Computed values

Formula & Space group & Method & Incompressibility [GPa] \\
\hline
BaInAlTe4 & I222 & r2SCAN+rVV10 & 26 \\
YAl3Ge3 & R-3 & r2SCAN & 67 \\
ZrTi$_5$N$_6$ & C2/m & r2SCAN & 284 \\
Li$_3$Co$_2$FeO$_6$ & C2/m & r2SCAN+U & 157 \\